First-principles data

amorphous InGaZnO4 of low density (5.24 g/cm³), O atom (bonded to 1 In and 2 Ga; 3.25 Å from the defect) at an O vacancy holding one H (charge -1; as H on metal; the missing O was bonded to 2 In and 1 Ga; nearest metals In at 1.6 Å, In at 2.0 Å, In at 2.9 Å, In at 3.5 Å and Ga at 3.5 Å) by DFT (r2SCAN) (remark: not checked against measurements; a learned potential made the glass; metals trap two of the electrons, and in HSE06 such forms are almost never as stable as charge +1; without the cell's charged background, about 0.2 eV higher per unit of positive charge; with the core hole its sign may differ) -> ΔEB(O 1s, initial state) with respect to the pristine-film O average 0.26 eV, initial-state O 1s core-level binding energy shift relative to the same atom in the defect-free structure -0.06 eV
amorphous InGaZnO_x (In/Ga/Zn molar ratio 3/1/1), O atom (bonded to 3 In and 1 Ga; 3.29 Å from the defect) at an O vacancy holding two H (charge +2; as one H on metal and a hydroxyl; the missing O was bonded to 2 In and 2 Zn; nearest metals In at 2.0 Å, Zn at 2.2 Å, In at 2.4 Å, Zn at 2.7 Å and Zn at 3.1 Å) by DFT (r2SCAN) (remark: not checked against measurements; a learned potential made the glass; without the cell's charged background, about 0.2 eV higher per unit of positive charge; with the core hole its sign may differ) -> ΔEB(O 1s, initial state) with respect to the pristine-film O average 0.32 eV, initial-state O 1s core-level binding energy shift relative to the same atom in the defect-free structure 0.17 eV